Calculated properties

Compound, Space group, System, Theory, Computed E_gap [eV]
Ge₃TiO₈, Pmmm, at the lattice parameters of Ge₃SiO₈, DFT-HSE06, 3.3
CdHg₂TeSSe, P2₁, -, DFT-HSE06, 0.7
MgZnSi2Sb3P, P1, -, HISS, 1.5
Ba2CaPbSe4, P2/m, -, DFT-HSE06, 2.8